First-principles data

formula  space group  system  theory  remark  surface energy [J/m2]
InMoO4(100) slab  Cmmm  O-terminated, with InMoO2 beneath  r2SCAN+U  -  1.67
AgF6Pt(10-1) slab  P-1  terminated by a half-occupied layer of F, with F beneath  r²SCAN  -  0.25
Hg3Li(10-11) slab  P6_3/mmc  LiHg-terminated, with 2 Hg beneath  r²SCAN  -  0.45
Ca3Ga2O12Si3 garnet(110) slab  -  terminated by a half-occupied layer of Ga2O2, with O, 2 O, CaSi, 2 O, CaSi, 2 O, CaSi, 2 O, O, Ga2O2 and O beneath  r²SCAN  -  1.67
CdZn2S3  Cc  (010) surface, ending in CdZnS over S  r²SCAN  -  0.51
Co2GaAl  P4/mmm  (001) surface, ending in half a plane of GaAl over 2 Co  r²SCAN  -  2.60
orthorhombic Ba2Cu3O7Yb(011) slab  -  terminated by a half-occupied layer of O, with O and Cu beneath  r²SCAN  -  1.15
Ba3Gd2O7  I4/mmm  (101) surface, ending in half a plane of Ba over O  r²SCAN  -  0.74
Ba5Mo2N7(111) slab  P-1  Ba-terminated, with Ba, N, N, N, 2 Ba, BaN, N, N and Mo beneath  r²SCAN  The ionisation energy lies outside the usual range, so it may be wrong  0.57
Sr2CdAs2  Cmc21  (130) surface, ending in Sr over Cd  r2SCAN+rVV10  -  0.79
BaHf2O5(010) slab  C2/m  BaHf2O5-terminated, with BaHf2O5 beneath  r²SCAN  -  1.10
ordered Mg1.5Zn0.5In(103) slab  P4/mmm  Mg-terminated, with In beneath  r²SCAN  -  0.57
La3BO3N2  Pnma  (101) surface, ending in LaN over O  r²SCAN  -  1.16
Co3Ga4(0001) slab  R-3m  Ga-terminated, with Co beneath  r²SCAN  -  1.48
Ba3LaB24  P4/mmm  (001) surface, ending in half a plane of Ba over B, 4 B, B, Ba, B, 4 B, B and La  r²SCAN  -  2.52
B4CrPr(100) slab  Pbam  B-terminated, with B and PrCrB beneath  r²SCAN  -  2.48